[DFT-PBE] B20 nickel monosilicide in P213, No. 198, under biaxial strain of -1% in the (001) plane: density = 6.261 g/cm³, mean distance to the nearest neighbour = 2.367 Å, shortest distance from Si to its first shell of neighbours = 2.367 Å, longest distance from Si to its first shell of neighbours = 2.466 Å, strain normal to the (001) plane = 1.529 %; vs observed: unstrained NiSi (Pnma): density 5.93 g/cm³
[DFT-PBE] FeSi-type ruthenium monosilicide, under biaxial strain of -0.75% in the (001) plane: density = 8.108 g/cm³, mean distance to the nearest neighbour = 2.398 Å, shortest distance from Ru to its first shell of neighbours = 2.398 Å, longest distance from Ru to its first shell of neighbours = 2.903 Å, strain normal to the (001) plane = 0.883 %; vs observed: unstrained RuSi (cubic, T^4, P213): density 8.3 g/cm³
[DFT-PBE] TiAl3O6 in R3: density = 4.014 g/cm³, mean distance to the nearest neighbour = 1.893 Å, lattice constant a = 4.913 Å, lattice constant c = 13.35 Å, mean distance from the Al site to its 6 nearest neighbours = 1.944 Å
[DFT-PBE] C5Hf2Si3 in R3m, No. 160: density = 6.551 g/cm³, mean distance to the nearest neighbour = 1.950 Å, lattice constant a = 3.279 Å, lattice constant c = 40.93 Å, mean distance from the Hf site to its 4 nearest neighbours = 2.126 Å